[HSE06] Zn2PI (I-42d): calculated minimum direct energy gap = 2.74 eV, density = 4.56 g/cc, formation energy ΔEcp relative to the most competing phases = -12 meV atom⁻¹
[HSE06] monoclinic ScOF: hole Fermi surface complexity factor (HSE06) = 10.8, HSE06 hole effective mass along the lightest direction = 0.69 m_0, minimum vertical separation between the two highest valence bands near the VBM (HSE06) = 0.00 eV, assured HSE06 complexity factor for holes = 6.0, assured HSE06 hole DOS effective mass = 4.82 m_0